DFT results

Compound; Symmetry; System; Functional; Remark; Ionization potential [eV]
monoclinic Hf2N2O(100); C2/m; 11.1-Å-thick slab; DFT-PBEsol; -; 4.80
tetragonal PbO; P4/nmm; sheet, thickness of 4 layers; RPBE; -; 4.04
monoclinic Bi4SeS5; Pm; sheet, thickness of 3 layers; revPBE+D3(BJ); doubtful; 5.44
orthorhombic Ga3AsSb2(100); Imm2; 8.6-Å-thick slab; DFT-HSE06; -; 5.07
N-melilite (Y2Si3N4O3); -; (100) surface, 7.6-Å-thick slab; DFT-PBEsol; -; 4.47
Ga2TeSe; P63mc; sheet, 2 layers; HSE06@PBE; doubtful; 5.17
orthorhombic SnGeO4(100); Cmmm; 6.5-Å-thick slab; vdW-DF-cx; -; 8.05
monoclinic MgGeO3(100); C2/m; 12.4-Å-thick slab; DFT-PBEsol; -; 7.92
orthorhombic Ga2InP3(010); Imm2; 5.9-Å-thick slab; DFT-PBEsol; -; 5.35
NiBr2; -; Te-for-Br substitution (TeBr) in a sheet, site fraction 1/24; DFT-HSE06; doubtful; 6.48
rhombohedral AlInN2(11-20); R3m; 5.0-Å-thick slab; DFT-PBEsol; -; 4.97
rhombohedral Al4AsSb3(11-20); R3m; 8.5-Å-thick slab; DFT-r2SCAN; -; 5.23